Calculated properties

monoclinic IGZO (P2/m), missing O atom, with its cations ordered, on the O site with 3 In + 1 Zn neighbours at a mean 2.12 Å, net spin 1 μB at charge +1 and 0 μB at charge 0, in a metastable form at charge 0
functional: HSE06
remark: one charge is never the lowest (negative U); one vibration describes it poorly; such values missed their lab check
Huang–Rhys factor in charge state +1, starting from the geometry of charge state 0: 55
effective harmonic phonon energy of the q = +1 potential energy curve in the +1/0 configuration coordinate diagram: 18 meV
Huang–Rhys factor in charge state 0, starting from the geometry of charge state +1: 38
effective harmonic phonon energy of the q = 0 potential energy curve in the +1/0 configuration coordinate diagram: 18 meV
emission FWHM at 0 K for hole capture in charge state 0: 0.42 eV

one iron atom on a free-standing graphene sheet with a double-vacancy defect, where it lands, in a periodic sheet of 70 atoms
functional: r2SCAN+rVV10
work function on the adatom side of the sheet: 4.37 eV

one W atom on free-standing graphene with a single C vacancy
functional: r2SCAN+rVV10
remark: this method missed its lab check
depth of the deepest binding site below the free-atom energy (positive if bound): 8.42 eV
energy at the top of the pass-through barrier, relative to the atom far from the sheet: -4.20 eV
energy at the most stable site relative to bulk W: -0.06 eV
ΔE<sub>TS</sub> for passing through the sheet (ref. bulk W): 4.15 eV
energy at the most stable site relative to an adatom on the pristine sheet: -7.83 eV
energy of the penetration transition state referenced to the adatom on the pristine sheet: -3.61 eV

bare Mo(110) versus methylated amorphous SiO2 (a model of SiOCH), with 2.8 Si-CH3 and 1.4 OH per nm², initial uptake of bis(ethylcyclopentadienyl)ruthenium after the inhibitor (dimethylamino)trimethylsilane (100 Pa; a full layer wherever it stays), precursor at 10 Pa
functional: transition-state theory on r2SCAN+rVV10 (no better than guessing on published processes)
remark: this method missed its lab check on sticking probabilities; first steps on ideal surfaces, not a film's selectivity; one patch of a glass that a learned potential made; the slab may have a lower form; this approach missed its lab check on selectivity; uptake on Mo(110) may be too high
log10 of the uptake selectivity for Mo(110) over SiOCH (ratio of rates) at 150 °C: 19.6
log10 of the uptake selectivity for Mo(110) over SiOCH (ratio of rates) at 250 °C: 14.7
log10 of the uptake selectivity for Mo(110) over SiOCH (ratio of rates) at 350 °C: 11.7

borophosphosilicate glass with three B and two P to 14 Si (modelled as Si28B6P4O75), reaction B-O + HCl → B-Cl + H-O of one molecule with one B-O bond, at one 1.36 Å bond picked as typical, with the attacked B bonded to 3 O, and the leaving O to 1 B and 1 Si at an angle of 137° to the bond
functional: r2SCAN+rVV10
remark: barely checked against measurements; the glass is a bond-switching model; probably about 0.2 eV too low, to judge by coupled cluster on molecules; the attacked bond doesn't fully break
E(TS) − E(free molecule) − E(empty glass): 1.16 eV
E<sub>act</sub> with respect to the molecule's most favorable state next to the bond: 1.29 eV

first transition state in the aqueous oxidation of the Ge-Si bond of Ge(SiH3)(OH)2-SiH3 (a cluster model of SiGe) by peracetic acid with HF, 3 further explicit waters, etchant at 1 mol/L, its parts already together, multistep oxidation; at this point: Si-O forms
functional: B3LYP-D4/C-PCM
r(Ge–Si_leaving): 2.395 Å
absolute value of the imaginary frequency: 41 cm-1

free-standing Hf<sub>0.5</sub>Zr<sub>0.5</sub>O<sub>2</sub> slab (parent phase: tetragonal P42/nmc, orientation: (101), cation layers: 5), indexed on a 3.6 × 3.6 × 5.2 Å cell, Hf and Zr in alternate planes, with 2 × (O replaced by NH) on each face per 45 Å² cell
functional: LDA on r2SCAN+rVV10 geometries
remark: not checked against measurements
γ<sub>surf</sub> (mean of both faces, relative to the crystal and free NH3 and H2O at 0 K): 2.11 J/m^2
energy measured from bulk monoclinic (P21/c) and reservoirs of free NH<sub>3</sub> and H<sub>2</sub>O at 0 K: 677.8 meV per cation
E<sub>rel</sub> of the parent crystal (reference: bulk monoclinic P21/c): 84.7 meV per cation
reaction energy ΔE per replacement of O with NH on the pristine film, consuming NH<sub>3</sub> and releasing H<sub>2</sub>O (negative if favourable): 0.934 eV

homogeneous gas reaction in which TiCl<sub>4</sub> and BH<sub>3</sub> swap ligands to yield TiHCl<sub>3</sub> and BH<sub>2</sub>Cl
functional: collision-limit rate theory on PBE0-D3(BJ)//ωB97X-D3(BJ)
remark: not checked against measurements; no saddle was found, and the real rate may be far lower
log10 of an upper limit on the rate constant (cm³ molecule⁻¹ s⁻¹) at 100 °C in the high-pressure limit: -17.9
log10 of an upper limit on the rate constant (cm³ molecule⁻¹ s⁻¹) at 200 °C in the high-pressure limit: -15.7
log10 of an upper limit on the rate constant (cm³ molecule⁻¹ s⁻¹) at 300 °C in the high-pressure limit: -14.3
log10 of an upper limit on the rate constant (cm³ molecule⁻¹ s⁻¹) at 400 °C in the high-pressure limit: -13.3

an isolated pair of neutral Sc and La atoms, lowest electronic state found, relative to the separate atoms
functional: scalar-relativistic r2SCAN
remark: not checked against measurements
interaction potential at an internuclear distance of 0.3 Å: 7558.0 eV
interaction potential at an internuclear distance of 0.35 Å: 5104.3 eV
interaction potential at an internuclear distance of 0.4 Å: 3597.7 eV
interaction potential at an internuclear distance of 0.45 Å: 2620.9 eV
interaction potential at an internuclear distance of 0.5 Å: 1920.7 eV
interaction potential at an internuclear distance of 0.6 Å: 1052.2 eV

gas-phase reaction AlF3 + H2S → AlF2(SH) + HF
functional: PBE0-D3(BJ)
transition-state imaginary wavenumber (magnitude): 334 cm-1
S-H distance of the breaking bond at the TS: 1.789 Å
Al-F distance of the breaking bond at the TS: 1.864 Å
length of the incipient F-H bond at the first-order saddle point: 1.082 Å
length of the incipient Al-S bond at the first-order saddle point: 2.284 Å

Co on Mo's site in free-standing monolayer 2H-MoTe2
functional: dielectric-dependent range-separated hybrid r2SCAN
preferred charge state when the Fermi level lies at the middle of the band gap: 0.00 e
highest thermodynamically stable charge state: 1 e
smallest stable q (signed): -1 e

C (Fd-3m), Ru on C's site, net spin 0 μB at charge 0 and 1 μB at charge -1
functional: HSE06
(0/1−) charge transition level above the VBM: 4.91 eV
(0/1−) charge transition level below the CBM: 0.39 eV

amorphous Si3N4 with 4.3 NH2 and 4.3 NH per nm², reaction Mo(CO)6 → MoC6O6(NH2)* (in which the surface's Si-N bond parts, with what it took from the surface in brackets), 1.16 nm² cell, gas at 10 Pa
functional: transition-state theory on rev-vdW-DF2//r2SCAN+rVV10
remark: this method missed its lab check on sticking probabilities; its edge-sharing tetrahedra may be unusually reactive; one patch of a glass that a learned potential made; the slab has a lower form; with estimated vibrations
log10 of the first-order rate constant for reaction of the adsorbed species, in s⁻¹, at 250 °C: -1.2

layer of O* adatoms on Si-terminated TiSi(210) (axis convention b < c < a), 0.97 nm² cell
functional: optB88-vdW//rev-vdW-DF2
remark: not checked against measurements
mean energy of formation per adsorbate from O<sub>2</sub>(g) at 1.0 per nm²: -4.11 eV
mean energy of formation per adsorbate from O<sub>2</sub>(g) at 4.1 per nm²: -4.08 eV
mean energy of formation per adsorbate from O<sub>2</sub>(g) at 6.2 per nm²: -4.01 eV
mean energy of formation per adsorbate from O<sub>2</sub>(g) at 8.2 per nm²: -3.95 eV

Ce-doped antipolar orthorhombic ZrO<sub>2</sub> (Pbca, 12.5% cation substitution, dopants filling neighboring cation planes one after another, planes normal to the polar-phase b axis), stress-free, Zr28Ce4O64 cell
functional: r2SCAN+rVV10
shortest pseudocubic lattice parameter: 5.093 Å
b<sub>pc</sub> (a<sub>pc</sub> ≤ b<sub>pc</sub> ≤ c<sub>pc</sub>): 5.135 Å
longest pseudocubic lattice parameter: 5.291 Å

bare W(100), one impact of a neutral 15 eV He atom, incident along the normal, on a line that passes 1.29 Å from W at the top and 1.64 Å from W at the top, slab at 0 K, depths below the host's highest atom, negative above it
functional: r2SCAN molecular dynamics
remark: one trajectory, not a mean
r(projectile–nearest atom) at t = 0.5 fs: 3.52 Å
r(projectile–nearest atom) at t = 2.9 fs: 2.92 Å
r(projectile–nearest atom) at t = 5.4 fs: 2.36 Å
r(projectile–nearest atom) at t = 7.8 fs: 1.85 Å
r(projectile–nearest atom) at t = 10.5 fs: 1.47 Å
r(projectile–nearest atom) at t = 13.7 fs: 1.47 Å

tetragonal titanium aluminum nitride (TiAlN<sub>2</sub>) (I4<sub>1</sub>/amd), V_Al–H complex, H next to 1 N, one Ti atom moved from its own site to a site of Al, including the vacancy's formation, H taken from H2 gas, removed Al referred to the pure element
functional: RPBE on rescaled r2SCAN geometries
remark: not checked against measurements
E<sub>sol</sub> (no ZPE): 1.22 eV
solution energy E<sub>sol</sub> with r²SCAN ZPE: 1.39 eV

reaction HfCl(NH<sub>3</sub>)(g) + e⁻ → HfCl⁻(g) + NH<sub>3</sub>⁺(g) + e⁻
functional: CCSD(T)//ωB97X-D3(BJ)
remark: not checked against measurements
reaction threshold energy from thermochemistry at 0 K: 10.81 eV

the gas-phase dissociation NbOCl3 → NbOCl2 + Cl
functional: ωB97M-V//ωB97X-D3(BJ)
remark: not checked against measurements
bond strength (BDE, 0 K): 4.40 eV

Ca-Ge co-doped wurtzite AlN with 4.17% Ca and 4.17% Ge on the cation sites, stress-free, one quasi-random Al44Ca2Ge2N48 cell, single domain
functional: LDA
remark: not checked against measurements
stress-form piezoelectric constant (e33): 1.61 C/m²
stress-form piezoelectric constant (e31): -0.64 C/m²
stress-form piezoelectric constant (e15): -0.38 C/m²
piezoelectric stress constant e<sub>31</sub>,f of a clamped thin film: -1.17 C/m²

Cu(100) with 3.9 Cl/nm² on the terrace, etch step *CuCl + *Cl → CuCl2(g) (the Cu is an adatom, and takes Cl from the terrace), 1.01 nm² cell
functional: r2SCAN+rVV10
remark: the open-shell product is less sure
zero-point vibrational energy correction to the reaction energy, final state the separated products: -0.02 eV

ZB indium(III) phosphide, P vacancy, charge +1
functional: r2SCAN + T-matrix
remark: not checked against measurements; the defect's scattering is probably a little low; a weak resonance can come from the cell's size; a lower structure may have been missed; this charge state may not be the stable one
resonance frequency for phonon scattering: 1.0 THz

GaAs(110), with one OH on each top Ga and one H on each top As, etch step *Ga + *OH + HF(g) + H2O(g) → *Ga-F + H2O(g) + H2O(g) (HF turning OH into H2O, with H2O as the proton's relay), 1.35 nm² cell
functional: rev-vdW-DF2//r2SCAN+rVV10
remark: not checked against measurements; the surface is metastable, as it has a lower form
ΔE‡ relative to the adsorbed state: 0.19 eV
energy of the transition state relative to the isolated reactants: -1.12 eV
reverse barrier from the adsorbed products: 0.39 eV

the aqueous conversion of [Cu(NH2OH)2(H2O)]⁺ (T-shaped, singlet, ligand bound by 2 amine N, protonated at O on N ×2) to [Cu(NH2OH)2]⁺ (linear, singlet, ligand bound by 2 amine N, protonated at O on N ×2), balanced by liquid water; ligand, in any protonation state: hydroxylamine
functional: r2SCAN-D4/SMD//B3LYP-D4 with no outer waters
remark: not checked against measurements
Gibbs energy change under standard-state conditions at 25 °C: 9.7 kJ/mol

hydrogen-passivated silicon (001) surface with 2×1 periodicity, reaction Ge2H6(g) + H* → GeH3* + GeH4(g) (exchange with a surface group; the molecule's Ge atom gives one of its own H atoms to the leaving group, and takes the surface's) at a surface Ge atom next to Ge, 2.36 nm² cell
functional: transition-state theory on RPBE//r2SCAN+rVV10
remark: not checked against measurements
log10 of the reaction rate per free site in s⁻¹ from the gas at 1 Torr and 400 °C: -9.0
log10 of the reaction rate per free site in s⁻¹ from the gas at 1 Torr and 600 °C: -6.1
log10 of the reaction rate per free site in s⁻¹ from the gas at 1 Torr and 800 °C: -4.3
log10 of the reaction rate per free site in s⁻¹ from the gas at 1 Torr and 1000 °C: -3.0

Cl-terminated Si(100)-(2×1) (one Cl per dimer atom), Cl atom (in Cl2MoO2; bonded to Mo; one of 2 alike) of reacted MoO2Cl2 (turned into Cl3MoO2 (with Cl from the slab, on Si)), coverage 0.85 per nm²
functional: PBEsol ΔSCF on r2SCAN+rVV10 geometries
remark: its lab check passed, but had no case like this; other products may be lower; less sure, as electrons probably drifted into a level that the hole pulls down
Cl 2p3/2 binding energy (referenced to the vacuum level of the adsorbate-free surface, calibrated to one measured line): 203.72 eV

CNH* decomposition to CN* + H* on the Si termination of C49-TiSi<sub>2</sub>(021) in the a < c < b cell setting
functional: optB88-vdW//rev-vdW-DF2
remark: not checked against measurements
reaction energy at infinite separation of the adsorbed species: -0.05 eV

amorphous 1:3:6 indium-gallium-zinc oxide, O atom (bonded to 1 Ga and 4 Zn; 3.41 Å from the defect) at an O vacancy holding two H (charge 0; as two H on metals; the missing O was bonded to 1 Ga and 3 Zn; nearest metals Ga at 1.9 Å, Zn at 2.0 Å, Zn at 2.0 Å, Zn at 2.3 Å and Ga at 3.4 Å)
functional: HSE06 on r2SCAN geometries
remark: such values missed their lab check; a learned potential made the glass
NQCC C_Q for ¹⁷O: -1.99 MHz

CCHCHCO(ads) → CHCHC(ads) + CO(ads) on Ru(10-11)
functional: harmonic transition-state theory on rev-vdW-DF2
remark: this method missed its lab check on barriers
log10 k<sub>fwd</sub> (s⁻¹) at 200 °C: 6.2
log10 k<sub>fwd</sub> (s⁻¹) at 300 °C: 7.6
log10 k<sub>fwd</sub> (s⁻¹) at 400 °C: 8.6
lg(k<sub>rev</sub>/s⁻¹) at 300 °C, site-normalised, unit coverages: 1.5

Ir (Fm-3m), free-standing 0.68 nm thick (110) film, 5 atomic layers, with 9.5 F atoms/nm² adsorbed in an ordered layer on the top face
functional: PBEsol on rescaled r2SCAN geometries
remark: not checked against measurements
adsorption energy per F atom relative to ½ F<sub>2</sub> (negative = bound, no ZPE): -2.88 eV

transition state for conversion of WF<sub>6</sub> and CH<sub>3</sub>OH into W(CH<sub>3</sub>O)F<sub>5</sub> and HF by homogeneous vapor-phase protonolysis, singlet path
functional: ωB97X-D3(BJ)
absolute value of the imaginary frequency: 322 cm-1
total Hirshfeld charge of the reactant 1 fragment: -0.11 e

bilayer of WSSe (Se-W-S from the bottom) on MoSSe (S-Mo-Se from the bottom) in AbA AcA stacking, sites lettered from the bottom, anions in capitals, strained to a common lattice
functional: rev-vdW-DF2
remark: not checked against measurements; sensitive to the choice of valence shells
total energy minus that of the AbA BaB stacking sequence: 71.19 meV per unit cell
spacing of the atomic planes bounding the van der Waals gap: 3.765 Å